First-principles data

2×1-reconstructed Si(001), otherwise Cl-terminated, reaction SiHCl3(g) → SiHCl2* + Cl* (dissociative adsorption) at the two atoms of one dimer (bare Si and bare Si), 2.36 nm² surface cell | r²SCAN+rVV10 | zero-point correction to the activation barrier (from the adsorbed state): -0.01 eV | zero-point correction to the transition-state energy (relative to the separated reactants): 0.01 eV | zero-point correction to the adsorption energy before reaction: 0.02 eV | zero-point correction to the reaction energy (from the separated reactants to the product): 0.04 eV
α-cristobalite SiO2(101) with single silanols (one OH per surface Si) at 4.9 per nm², reaction O-InMe2* + NH3 → O-InMe(NH2)* + CH4 (co-reactant's ligand exchange; following O-H* + InMe3 → O-InMe2* + CH4; the grafted In is bonded to one O and one OH of the surface), 1.63 nm² surface cell | r²SCAN+rVV10 | zero-point correction to the activation barrier (from the adsorbed state): -0.10 eV | zero-point correction to the transition-state energy (relative to the separated reactants): -0.02 eV | zero-point correction to the adsorption energy before reaction: 0.09 eV | zero-point correction to the reaction energy (from the separated reactants to the separated products): -0.01 eV
AlN(10-10), with one NH2 on each top Al and one H on each top N, reaction N-AlMe2* + NH3 → N-AlMe(NH2)* + CH4 (co-reactant's ligand exchange; following N-H* + AlMe3 → N-AlMe2* + CH4; the grafted Al is bonded to one N and one NH2 of the surface), 0.93 nm² cell | r²SCAN+rVV10 | zero-point correction to the activation barrier (from the adsorbed state): -0.13 eV | zero-point correction to the transition-state energy (relative to the separated reactants): -0.06 eV | zero-point correction to the adsorption energy before reaction: 0.07 eV | zero-point correction to the reaction energy (from the separated reactants to the separated products): -0.01 eV
amorphous Si3N4 with 4.3 F and 4.3 NH per nm², etch step (*N)3SiF + CHF3(g) → (*N)2SiF2 + *N(CHF2) (CHF3 breaking the Si-N back bond), at the Si that starts bonded to F at 1.58, N at 1.73, N at 1.77 and N at 1.80 Å, whose 1.73 Å bond breaks, 1.16 nm² cell | r²SCAN+rVV10 (remark: one patch of a glass that a learned potential made; one site of one small amorphous model; the surface is metastable, as it has a lower form) | zero-point correction to the activation barrier (from the adsorbed state): -0.07 eV | zero-point correction to the transition-state energy (relative to the separated reactants): -0.06 eV | zero-point correction to the adsorption energy before reaction: 0.01 eV
dimer-reconstructed Ge(100)-(2×1) surface with each dimer atom capped by one Cl, etch step (*Ge)2(*GeCl)GeCl + HCl(g) → (*Ge)2GeCl2 + *GeHCl (HCl breaking the Ge-Ge dimer bond), 1.28 nm² surface cell | r²SCAN+rVV10 | zero-point correction to the activation barrier (from the adsorbed state): -0.06 eV | zero-point correction to the transition-state energy (relative to the separated reactants): -0.03 eV | zero-point correction to the adsorption energy before reaction: 0.02 eV | zero-point correction to the reaction energy (from the separated reactants to the product): 0.05 eV
clean Si(001)-2×1, with its top layer of Ge, reaction P (second layer) + Ge (top layer) → P (top layer) + Ge (second layer) (direct exchange between the top two layers; the two bonded atoms swap places directly, with no adatom or vacancy to help), 2.36 nm² cell | r²SCAN+rVV10 | zero-point correction to the activation barrier: -0.04 eV | zero-point correction to the reaction energy: 0.01 eV
fluorinated bixbyite In2O3(111), with 3.4 F per nm², ligand transfer F* + Si(CH3)4 → CH3* + SiF(CH3)3, which hands CH3 to a top In atom (originally bonded to 3 O and 3 F), 1.78 nm² cell | r²SCAN+rVV10 | zero-point correction to the activation barrier (from the adsorbed state): 0.00 eV | zero-point correction to the transition-state energy (relative to the separated reactants): 0.00 eV | zero-point correction to the adsorption energy before reaction: 0 eV | zero-point correction to the reaction energy (from the separated reactants to the separated products): -0.02 eV
H-passivated Si(001) (2×1) in which the first atom's dimer partner is one Sn atom, reaction H* + H* → H2(g) (recombinative desorption) at neighbouring atoms of two dimers in one row (Si-H and Si-H), 2.36 nm² surface cell | r²SCAN+rVV10 | zero-point correction to the activation barrier: -0.10 eV | zero-point correction to the reaction energy (to the separated products): -0.16 eV
(0001) face of 4H-SiC with one fluorine atom bonded to every surface silicon atom, etch step (*C)3SiF + H(g) → (*C)2SiHF + *C• (H• breaking the Si-C back bond, from the Si side), 0.98 nm² surface cell | r²SCAN+rVV10 (remark: on the hexagonally stacked one of this polytype's two terraces) | zero-point correction to the activation barrier (from the adsorbed state): 0.10 eV | zero-point correction to the transition-state energy (relative to the separated reactants): 0.12 eV | zero-point correction to the adsorption energy before reaction: 0.02 eV | zero-point correction to the reaction energy (from the separated reactants to the product): 0.20 eV
adsorbate-free Si0.5Ge0.5(001)-(2×1) with its in-plane lattice constrained to that of Si (−2.0%), reaction GeH4(g) → GeH3* + H* (dissociative adsorption) at the two atoms of one dimer (bare Ge and bare Ge), 2.36 nm² surface cell | r²SCAN+rVV10 (remark: one random arrangement of the alloy) | zero-point correction to the activation barrier (from the adsorbed state): -0.04 eV | zero-point correction to the transition-state energy (relative to the separated reactants): -0.02 eV | zero-point correction to the adsorption energy before reaction: 0.02 eV | zero-point correction to the reaction energy (from the separated reactants to the product): 0.04 eV
ZnF2(110) surface, ligand transfer F* + TiCl4 → Cl* + TiFCl3, which hands Cl to a top Zn atom (originally bonded to 5 F), 1.65 nm² surface cell | r²SCAN+rVV10 (remark: the saddle may be that of another motion) | zero-point correction to the activation barrier (from an intermediate): -0.01 eV | zero-point correction to the transition-state energy (relative to the separated reactants): -0.01 eV
clean wurtzite ZnO(10-10) surface, ligand transfer O* + Htfac → O-H* + tfac* (tfac = trifluoroacetylacetonate), which hands tfac to a top Zn atom (originally bonded to 3 O), 1.34 nm² surface cell | r²SCAN+rVV10 (remark: the saddle covers only a later part of the step; the saddle may be that of another motion) | zero-point correction to the activation barrier (from the start of the path): -0.01 eV | zero-point correction to the transition-state energy (relative to the separated reactants): -0.02 eV
clean GaAs(110), reaction PH3(g) → PH2* + H* (dissociative adsorption; PH2 goes to the Ga atom and H to the As atom) at two top atoms that surface each other across a trough (bare Ga and bare As), 1.35 nm² cell | r²SCAN+rVV10 | zero-point correction to the activation barrier (from the adsorbed state): -0.11 eV | zero-point correction to the transition-state energy (relative to the separated reactants): -0.04 eV | zero-point correction to the adsorption energy before reaction: 0.08 eV | zero-point correction to the reaction energy (from the separated reactants to the product): 0.03 eV
clean Si(001)-2x1, reaction AsH3(g) → AsH2* + H* (dissociative adsorption; AsH2 goes to the Si atom and H to the P atom) at the two atoms of one dimer (bare Si and bare P), 2.36 nm² surface cell | r²SCAN+rVV10 (remark: the adsorbed state is at another site) | zero-point correction to the activation barrier (from the adsorbed state): -0.09 eV | zero-point correction to the adsorption energy before reaction: 0.07 eV